r2SCAN+rVV10 run on Mo(C6H6)2 adsorbed on bare Co(0001), coverage 1.19 per nm², intact (remark: partly dissociated, with a bond stretched by over 18%) finished: largest change in Mo-C bond length on adsorption = 2.257 Å, largest change in C-C bond length on adsorption = 0.088 Å, largest change in C-H bond length on adsorption = 0.027 Å